orthorhombic MgCo2P2 (Fmmm, no. 69) / LDA / DOS near E_F (about ±0.4 eV): 0.538 states/eV per atom